Simulation summary

crystal  space group  system  method  remark  result
W  Im-3m  Te on W's site at the top of the slip by 1/2[1-11] on (110)  r2SCAN meta-GGA  -  Bader charge on Te at the site closest to the fault plane -0.57 e; nearest-neighbor distance of Te on the site nearest the fault plane 2.789 angstrom; Bader charge of Te far from the fault -0.57 e; dNN(Te) far from the fault 2.794 angstrom; relaxation volume Ω_rel in the bulk-like region distant from the fault 3.4 Å3
gas-phase dissociative ionization e⁻ + SiF(NMe2) → Si(NMe2)⁺ + F + 2 e⁻  -  -  PBE0-D3(BJ)//ωB97X-D3(BJ)  not checked against measurements  0 K thermochemical threshold energy 12.65 eV
AlN (wurtzite), In content 50% of cation sites  -  zero pressure, one Al24In24N48 SQS  r²SCAN+rVV10  -  ε⊥^S (static, E ⊥ c) 9.82; static relative permittivity εr along c at constant strain 11.20
bare rutile-phase TiO2 (110) substrate  -  Cl atom (in ClMoO2; bonded to Mo, and to Ti of the surface) of the adsorbed product of the step MoO2Cl2 → MoO2Cl* + Cl*, coverage 0.87 × 10¹⁴ cm⁻²  r²SCAN ΔSCF on r²SCAN+rVV10 geometries  not checked against measurements; the product may have lower forms  ΔBE(Cl 2p3/2) vs. Cl bonded to Mo in MoO2Cl2(g) -2.12 eV; ΔBE_initial(Cl 2p3/2) vs. Cl bonded to Mo in MoO2Cl2(g) -0.48 eV; final-state relaxation contribution to the Cl 2p3/2 chemical shift from chlorine bonded to molybdenum in the free MoO2Cl2 molecule -1.64 eV
Si dangling bond (backed by two Si and one O) with As in place of the Si near the interface of HfO2/SiO2 on Si(001)  -  distance from interface 1 0.6 Å, within Si, upper (001) face adjoining SiO2  TASK  one site in one model; shallow levels aren't counted  stable charge state q for EF = EV (Si) 0.00 e; stable defect charge at the n-type limit of the Si gap (EF = E_CBM) -2 e
bare Cu(110) slab  -  reaction SiMe3(NMe2) → SiMe3* + NMe2* (SiMe3(NMe2) = (dimethylamino)trimethylsilane), surface cell area 1.08 nm²  RPBE//r²SCAN+rVV10  r2SCAN+rVV10 missed its lab check on barriers; a lower path may exist  activation barrier relative to the adsorbed state 1.75 eV; ETS − E(separated reactants) 2.30 eV
low-density amorphous InGaZnO4 (5.53 g/cm³)  -  O atom (neighbours Ga at 1.85 Å (which has 4 O), Zn at 1.93 Å (4 O), In at 2.11 Å (5 O), Zn at 2.41 Å (5 O)), defect-free, melt-quenched sample 2  r2SCAN meta-GGA  not checked against measurements; a learned potential made the glass  O 1s binding energy shift in the initial-state approximation, relative to the O mean in the pristine film -0.07 eV
[Ge(C2H3O2)(OH)5]²⁻ in aqueous solution  -  octahedral, singlet, ligand bound by 1 carboxyl O; ligand, in any protonation state: acetate  ωB97M-V/SMD//B3LYP-D4 with no outer waters  -  HOMO level -9.744 eV; E(LUMO) (may correspond to a diffuse state) 0.882 eV; gas-to-solution transfer energy (continuum solvent model) -896.7 kJ mol⁻¹; dipole moment (origin at the center of mass) 8.06 D
gas-phase silylation reaction HfF4 + SiH4 → Hf(SiH3)F3 + HF  -  -  transition-state theory with Eckart tunneling on r²SCAN-D4//ωB97X-D3(BJ)  not checked against measurements  log10 k at 100 °C (high-pressure limit, k in cm³ molecule⁻¹ s⁻¹) -39.6; log10 k at 200 °C (high-pressure limit, k in cm³ molecule⁻¹ s⁻¹) -33.1; log10 k at 300 °C (high-pressure limit, k in cm³ molecule⁻¹ s⁻¹) -29.2; log10 k at 400 °C (high-pressure limit, k in cm³ molecule⁻¹ s⁻¹) -26.5
AlF3 adsorbed on Al-terminated γ-TiAl(110)  -  -  optB88-vdW//rev-vdW-DF2  the same calculation in rev-vdW-DF2 missed its lab check  chemisorption or physisorption energy (negative if bound) -2.21 eV; energy of formation from Al(s), HF(g) and H2(g) -6.27 eV
amorphous oxide with a metal composition of In:Ga:Zn = 5:1:6  -  O atom (neighbours Zn at 1.87 Å (which has 4 O), In at 2.03 Å (5 O), In at 2.14 Å (6 O); 2.9 Å from the defect) at an O vacancy (charge +2; the missing O was bonded to 2 In and 1 Ga; nearest metals In at 2.2 Å, Ga at 2.5 Å, Zn at 3.2 Å, Zn at 3.3 Å and In at 3.3 Å)  r²SCAN with a full core hole  such values missed their lab check; a learned potential made the glass; includes a lasting rearrangement of the glass  O K-edge NEXAFS onset shift referenced to the same atom without the defect -0.41 eV; O K-edge absorption centroid shift relative to the same atom without the defect 0.15 eV
slab model of the orthorhombic Pca21 Hf0.5Zr0.5O2 (100) surface (free-standing, 6 cation layers)  -  polar axis c, Hf and Zr in alternate planes, 1×2 cell, bare, doped with 2 Y for Hf and 1 O vacancy per 51 Å² cell, dopants in the outermost cation layer at the face with the lower vacuum level before doping  one-shot HSE06 on r²SCAN+rVV10 orbitals and geometries  not checked against measurements; the doped film is only metastable  doping reaction energy (reactant: bixbyite Y2O3, by-product: monoclinic HfO2) 0.209 eV per Y
InAs (F-43m) with Zn on 6.25% of the In sites (1.1×10²¹ cm⁻³)  -  periodic array of neutral dopants, at the undoped r2SCAN+rVV10 lattice, no spin-orbit coupling  r2SCAN meta-GGA  not checked against measurements  Fermi velocity relative to that of the undoped band, corrected for supercell zone folding 0.99; Fermi-surface spectral weight of the unfolded band 95 %; Zn contribution to the band at the Fermi level 3.0 %; band weight on replaced host atom (undoped, at FS) 1.7 %
the first transition state in the aqueous cleavage of the Si-Si bond of SiH2F-SiH3 (a cluster model of silicon) by water  -  3 further explicit waters, in pure water, associative path; at this point: Si-O forms and 2 H transfers  ωB97M-V/SMD//B3LYP-D4  -  Wiberg bond index (WBI) for the Si-Si bond to the departing group 0.94; intrinsic atomic orbital partial charge on the central silicon atom 0.93 e; IAO charge on the leaving Si 0.30 e; Wiberg bond order of the Si–O bond being formed 0.45
cleavage of a bond to H in BH2N(C(CH3)(NCH3))(CH3)* forming BHN(C(CH3)(NCH3))(CH3)* and H* on rhodium (111)  -  -  harmonic transition-state theory on r²SCAN+rVV10//rev-vdW-DF2  the same calculation in rev-vdW-DF2 missed its lab check on barriers; the slab's lower magnetic state isn't used  base-10 logarithm of the forward reaction rate constant in s⁻¹ at 200 °C 13.0; base-10 logarithm of the forward reaction rate constant in s⁻¹ at 300 °C 13.1; base-10 logarithm of the forward reaction rate constant in s⁻¹ at 400 °C 13.1; log10 of the site-normalized backward rate constant in s⁻¹ at unit coverages, 300 °C 11.2; log10 of the reaction probability per incident gas molecule at 300 °C 0.0
clean α-Al2O3(0001)  -  ligand transfer O* + SF4 → O-SF3* + F*, which hands F to a top Al atom (originally bonded to 3 O), 1.37 nm² supercell  r²SCAN+rVV10  other bonds change too  new F–Al bond length in the product 1.67 angstrom; new S–O bond length in the product 1.98 angstrom
gas-phase dissociation Mo(NtBu)Cl2 → MoCl2 + NtBu  -  -  PBE0-D3(BJ)//ωB97X-D3(BJ)  not checked against measurements  energy required to break the bond at T = 0 K 4.78 eV
4H-carborundum  -  oxygen–vacancy complex (OC–VC), lowest-energy configuration for each charge state  HSE06 hybrid DFT  not checked against measurements  thermodynamic transition level ε(+2/+1) relative to the valence band maximum at a hydrostatic volumetric strain of -1.5% 1.326 eV; thermodynamic transition level ε(+2/+1) relative to the valence band maximum at a hydrostatic volumetric strain of +1.5% 1.357 eV; CTL (+2/+1) referenced to the valence band edge, -2% in-plane biaxial strain on (001) 1.294 eV; CTL (+2/+1) referenced to the valence band edge, +2% in-plane biaxial strain on (001) 1.259 eV; CTL (+2/+1) from the valence band edge at -1% strain, [100] uniaxial loading, most favourable orientation 1.233 eV; CTL (+2/+1) from the valence band edge at +1% strain, [100] uniaxial loading, most favourable orientation 1.231 eV
copper dialuminide (CuAl2)  I4/mcm, tetragonal  boron at an interstitial site (B_i), B2H6 and H2 partial pressures of 1 bar each, compound formation neglected  r2SCAN meta-GGA  not checked against measurements  base-10 logarithm of the solid solubility of boron at 100 °C in atoms per matrix atom -8.5; base-10 logarithm of the solid solubility of boron at 400 °C in atoms per matrix atom -2.3
c-elemental silicon  -  arsenic–vacancy pair (AsSi–VSi), charge 0, spin 1/2, about Cs symmetry, nucleus: Si with 4 Si at 2.36 Å, 5.91 Å from the atom with the most spin  r²SCAN on HSE06 geometries  -  ∫(ρ↑ − ρ↓) dV over the atom's Voronoi cell 0.016 electrons
AbA-BcB-AbA-BcB-AbA-stacked 5-layer WSe2  -  stacking order: bottom → top, anions: uppercase  rev-vdW-DF2 with spin-orbit coupling  not checked against measurements  difference in mean electrostatic potential at the atomic sites (layer 2 minus layer 1, counted from the bottom) -40.2 mV; difference in mean electrostatic potential at the atomic sites (layer 3 minus layer 2, counted from the bottom) 49.2 mV; difference in mean electrostatic potential at the atomic sites (layer 4 minus layer 3, counted from the bottom) -49.2 mV; difference in mean electrostatic potential at the atomic sites (layer 5 minus layer 4, counted from the bottom) 40.2 mV
gaseous i-C4H10  -  name: isobutane  binary-encounter-Bethe (BEB) theory on Hartree-Fock orbitals with an ωB97M-V threshold  not checked against measurements  σ_ion (total, electron impact, 100 eV) 10.8 Å²; σ_ion (total, electron impact, 200 eV) 8.54 Å²; σ_ion (total, electron impact, 500 eV) 4.98 Å²; σ_ion (total, electron impact, 1000 eV) 3.01 Å²
amorphous SiC:H dielectric whose H atomic fraction is 42% (represented by Si40C44H60)  -  reaction Si-C + HF → Si-F + H-C of one molecule with one Si-C bond, at one 1.92 Å bond picked as typical, with the attacked Si bonded to 4 C, and the leaving C to 2 H and 2 Si at angles of 103°, 109° and 120° to the bond, with the molecule beside it, before it reacts  r²SCAN+rVV10  the glass is a bond-switching model  Si(attacked)–C(leaving) distance 1.93 angstrom; distance between the attacked Si and the F of the molecule 3.24 angstrom; d(F_molecule–H_transferred) 0.99 angstrom; leaving C–transferred H separation 2.66 angstrom
Ti-alloyed polar Pca2₁ ZrO2 with Ti on 6.25% of cation sites  -  ε = -3% (biaxial), (001) film, Zr30Ti2O64 SQS supercell, uniform P reversal, spacer and polar layers trading places  r²SCAN+rVV10  -  cell volume per cation at the saddle point 32.26 Å3; calculated energy gap (at the transition state) 3.48 eV